Calculated properties

gaseous Zr(MeCp)2, name: bis(methylcyclopentadienyl)zirconium; ωB97X-D3(BJ); min. Zr-C distance (centre to ligand): 2.427 Å; largest Zr–C separation between centre and ligand: 2.480 Å; MeCp-Zr-MeCp angle: 148 degrees
gas-phase dissociation BCl2(dmp) → BCl2 + dmp, dmp: 3-dimethylaminopropyl; ωB97M-V//ωB97X-D3(BJ) (remark: not checked against measurements); 0 K bond dissociation energy: 5.50 eV
bare (110) face of molybdenum, reaction AcOH → C2H3O* + O* + H* (in which further bonds part too; AcOH = acetic acid), A = 1.12 nm² per cell; rev-vdW-DF2//r2SCAN+rVV10 (remark: r2SCAN+rVV10 missed its lab check on barriers); E$_{TS}$ relative to the separated reactants: -1.21 eV
the reaction 6 RuSi(s) + Si3H8(g) → 3 Ru2Si3(s) + 4 H2(g); RPBE//rev-vdW-DF2 (remark: not checked against measurements); reaction energy without zero-point or thermal corrections: -1.89 eV; reaction free energy ΔG(T = 200 °C, p$_{i}$ = 1 bar for each gas): -3.24 eV; reaction free energy ΔG(T = 300 °C, p$_{i}$ = 1 bar for each gas): -3.49 eV; reaction free energy ΔG(T = 400 °C, p$_{i}$ = 1 bar for each gas): -3.75 eV
amorphous SiO$_{2}$ with 4.1 Si-CH$_{3}$ groups/nm², surface Si atom (bonded to 4 O; 2.2 Å below the adsorbate-free surface's top heavy atom) beside reacted Cl2 (split into CH3Cl (with CH3 from the slab, with no bond to the surface) and Cl (on Si)), coverage 0.69 × 10¹⁴ cm⁻²; r2SCAN+rVV10 (remark: one small patch, and a learned potential made the glass; other products may be lower); shortest Si-O bond distance: 1.60 Å; distance from Si to its farthest bonded O neighbor: 1.64 Å
interstitial C solute at the asymmetric Σ75 CSL boundary (3 -4 0)/(2 -11 10) (misorientation angle 52.2°) in CsCl-structure NiAl, site 3 of 108, sorted from most to least stable with an ML potential, 0.81 solute atoms nm⁻²; r2SCAN (remark: may depend on the cell's size); nearest-neighbour C–Ni spacing (minimum): 1.88 Å; Voronoi cell volume of the C solute: 8.1 Å3
amorphous indium-gallium oxide (3:1 In:Ga), O atom (bonded to 2 In and 1 Ga; 3.97 Å from the defect) at an O vacancy (charge 0; the missing O was bonded to 3 In; nearest metals In at 1.7 Å, In at 2.0 Å, In at 2.1 Å, In at 3.7 Å and In at 3.7 Å); r2SCAN (remark: not checked against measurements; a learned potential made the glass; the structure isn't a minimum in HSE06; it may ionize in a larger cell; with the core hole its sign may differ); initial-state O 1s core-level binding energy shift relative to the O average in the defect-free film: -0.79 eV; ΔE$_{B}$(O 1s, initial state) with respect to the same site in the defect-free cell: -0.11 eV
gas-phase dissociative electron attachment e⁻ + InMe(iPr) → InMe + iPr⁻; PBE0-D3(BJ)//ωB97X-D3(BJ) (remark: not checked against measurements); thermochemical reaction threshold ΔE(0 K): 1.10 eV
R-stacked bilayer of trigonal prismatic WS$_{2}$ with the top-layer anions directly above the bottom-layer metal atoms, compressive normal stress of 2 GPa across the layers, letters run bottom to top, capital letters denote anions; rev-vdW-DF2 (remark: not checked against measurements); VBM relative to the vacuum level above: -5.457 eV; CBM energy referenced to the top-surface vacuum level: -4.181 eV
loss of one H atom from adsorbed CH$_{3}$C(C)CHC(CH$_{3}$)CH$_{2}$O to the Ru(10-11) surface, leaving CH$_{3}$C(C)CHC(CH$_{3}$)CHO* and H*; harmonic transition-state theory on r2SCAN+rVV10//rev-vdW-DF2 (remark: the same calculation in rev-vdW-DF2 missed its lab check on barriers); log10 of the forward rate constant in s⁻¹ at 200 °C: 8.4; log10 of the forward rate constant in s⁻¹ at 300 °C: 9.3; log10 of the forward rate constant in s⁻¹ at 400 °C: 10.0; lg(k$_{rev}$/s⁻¹) at 300 °C, site-normalised, unit coverages: 0.0
AlN(10-10) with 1 ML NH$_{2}$ atop surface Al and 1 ML H atop surface N (one per site), band of the twist of NH2 bonded to Al and Hf (mixed with the wag of NH2 bonded to Al and Hf; one mode per cell) at the reacting site after the step N-H* + Hf(NMe2)4 → N-Hf(NMe2)3* + HNMe2, in-plane cell area of 0.9 nm²; r2SCAN+rVV10 (remark: noisy force constants; the product may have lower forms); harmonic frequency: 886 cm^-1; harmonic frequency of the deuterated isotopologue (D replacing H): 648 cm^-1
amorphous gallium-zinc oxide (1:1 Ga:Zn), Ga atom (bonded to 4 O; 3.93 Å from the defect) at an O vacancy (charge +2; the missing O was bonded to 1 Ga and 3 Zn; nearest metals Ga at 2.1 Å, Zn at 2.2 Å, Zn at 2.2 Å, Zn at 2.2 Å and Ga at 3.0 Å); LAK on r2SCAN geometries (remark: such values missed their lab check; a learned potential made the glass; includes a lasting rearrangement of the glass); quadrupole interaction constant C_Q of the ⁷¹Ga nucleus: -13.8 MHz
underdense amorphous InGaZnO$_{4}$ of density 5.53 g/cm³, H atom (neighbours Ga at 1.54 Å (which has 3 O); nearest O at 2.76 and 2.80 Å) at an O vacancy holding one H (charge 0; as H on metal; the missing O was bonded to 3 In and 1 Ga; nearest metals Ga at 1.9 Å, In at 2.6 Å, In at 2.6 Å, In at 3.2 Å and Ga at 3.2 Å); HSE06 on r2SCAN geometries (remark: a learned potential made the glass; this form is never the stable one in HSE06); s contribution to the local spin moment in the PAW sphere: 0.005 electrons
Ta [Im-3m], free-standing 1.15 nm thick (111) film, 12 atomic layers; r2SCAN (remark: this method missed its lab check on elements' work functions; magnetic here, unlike the bulk, perhaps spuriously); work function: 3.86 eV
Ru(0001) (clean) vs. a-SiO$_{2}$ (4.1 OH nm⁻²), initial uptake of (2,4-dimethylpentadienyl)(ethylcyclopentadienyl)ruthenium after the inhibitor 3-hexyne (100 Pa; a full layer wherever it stays), partial pressure of the precursor: 10 Pa; transition-state theory on r2SCAN+rVV10 (no better than guessing on published processes) (remark: this method missed its lab check on sticking probabilities; first steps on ideal surfaces, not a film's selectivity; one patch of a glass that a learned potential made; the slab has a lower form; this approach missed its lab check on selectivity; uptake on Ru(0001) is rough; uptake on SiO2 is rough); log10 of the uptake rate ratio of Ru(0001) to SiO$_{2}$ at 250 °C: -11.1; log10 of the uptake rate ratio of Ru(0001) to SiO$_{2}$ at 350 °C: -10.3
bare InAs(110), etch step HBr(g) → Br (on 1 In) + H (on 1 As) (HBr splitting its H-Br bond, starting over In and As), 1.57 nm² cell; r2SCAN+rVV10; Bader charge of the reacting In at the TS: 0.86 e; Bader charge of the reacting As at the TS: -0.71 e; Bader charge of the reacting Br at the TS: -0.42 e; Bader charge of the reacting H at the TS: 0.15 e
the reaction AlH(CH3)2I* + Cu* → Al(CH3)2I* + CuH* on Al-terminated θ-CuAl2(001); rev-vdW-DF2 (remark: this method puts whole depositions too far uphill; the surface itself rearranges); Δ$_{r}$E for separately adsorbed species: -0.07 eV
Be (beryllium) [P6$_{3}$/mmc, no. 194], cleavage on the (10-11) plane; r2SCAN (remark: this method missed its lab check; leaves out plastic flow and lattice trapping); mode I critical stress intensity factor from the Griffith criterion, minimized over crack-front directions: 1.14 MPa m^0.5; ideally brittle (Griffith) mode I toughness, maximised over crack front orientation: 1.16 MPa m^0.5
the gas-phase reaction Al(N(CH3)2)2Cp → Al(CH3NCH2)Cp + HN(CH3)2; r2SCAN+rVV10//PBE0-D3(BJ) (remark: the same calculation in ωB97M-V missed its lab check on main-group barriers; the saddle lies below the separated products); single-step activation enthalpy at 298 K: 196.3 kJ/mol
SiHMe3 adsorbed on hydroxylated monoclinic ZrO2(-111), with 4.5 bridging OH per nm², coverage 0.75 × 10¹⁴ cm⁻², molecular state; HSE06-D3//r2SCAN+rVV10 (remark: not checked against measurements); adsorption energy, defined as E(adsorbate/surface) − E(surface) − E(free adsorbate): -0.87 eV
amorphous indium gallium zinc oxide with an atomic ratio of In:Ga:Zn = 4:2:3, In atom (with a share of the trapped electrons; neighbours O at 2.08, 2.19, 2.20 and 2.34 Å; nearest metal In at 2.81 Å; 2.25 Å from the defect) at an O vacancy (charge 0; the missing O was bonded to 4 In; nearest metals In at 2.2 Å, In at 2.2 Å, In at 2.4 Å, In at 2.4 Å and In at 3.1 Å); HSE06 ΔSCF on r2SCAN geometries (remark: not checked against measurements; a learned potential made the glass); XPS chemical shift ΔE$_{b}$ of the In 3d level relative to its mean in the defect-free film: 0.08 eV
YPd$_{2}$Al [P6$_{3}$/mmc, no. 194], at the r2SCAN equilibrium geometry; HSE06; ρλ along the a axis at constant λ: 10.1 ×10⁻¹⁶ Ω m²; (ρ₀λ)_c, constant mean free path: 15.4 ×10⁻¹⁶ Ω m²; resistivity times electron mean free path (same λ for all states, from the directional mean of the conductivity): 11.4 ×10⁻¹⁶ Ω m²
wet-etch step in which H$_{3}$PO$_{4}$ in water breaks the Ta-O bond of the Ta$_{2}$O$_{5}$ cluster model TaO(OH)$_{2}$-OTaO(OH)$_{2}$, 3 extra explicit H2O, [etchant] = 1 M, incoming ligand coordinates to the metal first; B3LYP-D4/C-PCM (remark: this method missed its lab check; the metal has fewer neighbors than in many solids, so may react far more easily than its film; the metal may hold too few waters; ωB97M-V's barriers on metals are below measured ones; forms with a further bridge, which can be much lower, were left out); increase in Gibbs energy at 25 °C across the pair of points setting the barrier in ωB97M-V: 52.9 kJ/mol
reaction Nb(CH3)3Cl2(g) + 6 SiH3Cl(g) → NbSi2(s) + 3 SiH2Cl2(g) + SiCl2(g) + 9/2 H2(g) + 3 CH4(g); rev-vdW-DF2 (remark: this method missed its lab check, putting depositions too far uphill); reaction energy without zero-point or thermal corrections: -3.73 eV; reaction free energy ΔG(T = 200 °C, p$_{i}$ = 1 bar for each gas): -5.81 eV; reaction free energy ΔG(T = 300 °C, p$_{i}$ = 1 bar for each gas): -6.24 eV; reaction free energy ΔG(T = 400 °C, p$_{i}$ = 1 bar for each gas): -6.67 eV
gas-phase fragmentation of CHI⁺ to I⁺ and neutral CH; ωB97M-V//ωB97X-D3(BJ) (remark: not checked against measurements); dissociation energy at 0 K: 4.30 eV
free-standing HfO$_{2}$ slab (parent phase: polar orthorhombic Pca21, orientation: (001), cation layers: 6), c as the polar axis, (1×2) cell, adsorbates: 2 OH⁻ (positive face) and 2 H⁺ (negative face), defects per 52 Å² cell: 2 La_Hf and 1 V_O, dopant site: outermost cation layer at the positive polar face; PBEsol on r2SCAN+rVV10 geometries (remark: not checked against measurements; sensitive to the arrangement of H); vacuum-level offset of the doped film minus that of the undoped film (positively polarized surface relative to negatively polarized surface): -0.33 eV
lanthanum and cerium co-doped monoclinic HfO$_{2}$ (P21/c) on 12.5% and 6.25% of cation sites respectively, with 3.12% of O sites vacant for charge compensation, fully relaxed Hf$_{26}$La$_{4}$Ce$_{2}$O$_{62}$ supercell, one special quasi-random structure; HSE06 on r2SCAN+rVV10 geometries (remark: not checked against measurements); calculated band gap (counting any defect levels): 3.58 eV
SiO$_{2}$ on (11-20)-oriented SiC (4H polytype), O atom (bonded to 1 C at 1.20 Å; bonded to the added C; 1.8 Å into the amorphous SiO2 from the interface) at interstitial C (charge 0; 0.8 Å into the amorphous SiO2 from the interface) in a stack; r2SCAN ΔSCF on HSE06 geometries (remark: atoms' shifts narrowly missed their lab check; one small model of the interface; atoms move off their sites); O 1s chemical shift relative to the same atom in the absence of the defect: -0.85 eV
monoclinic hafnium dioxide, P$_{O}$ center, charge +2, spin 1/2, on the O site with 3 Hf at a mean 2.08 Å, about C1 symmetry, nucleus: Hf with 6 O at 2.04 to 2.20 Å and 1 P at 2.50 Å, 2.5 Å from the atom with the most spin; PBEsol on HSE06 geometries (remark: this charge is never the stable one; the isotropic part lacks core polarization); Hf-177 isotropic HFCC: 7.02 MHz; ¹⁷⁷Hf anisotropic hyperfine parameter b (A∥ = a + 2b): 4.56 MHz
rhombohedral antimony tritelluride, H$_{Te}$ center, Wyckoff position 6c, 3-fold coordinated by Sb, mean distance 3.00 Å, elemental reservoirs; rev-vdW-DF2 with HSE06 band edges (remark: an unsure finite-size correction; not checked against measurements); ΔH$_{f}$ (E$_{F}$ = E$_{VBM}$ + E$_{g}$/2): 1.64 eV; q minimizing the formation energy E$_{f}$(q) at E$_{F}$ = E$_{g}$/2 above the VBM: -1 e
[Fe(C$_{5}$H$_{7}$O$_{2}$)(OH)(H$_{2}$O)$_{3}$]⁺(aq), octahedral, sextet, ligand bound by 2 carbonyl O; ligand, in any protonation state: acetylacetonate; B3LYP-D4/C-PCM with no outer waters; highest normal-mode frequency (harmonic): 3816 cm^-1
ZnS (zinc(II) sulfide) [F-43m, no. 216], intrinsic stacking fault on (111), hole concentration 2×10²⁰ cm⁻³; HSE06 on r2SCAN geometries (remark: not checked against measurements); planar fault energy: 4.9 mJ/m²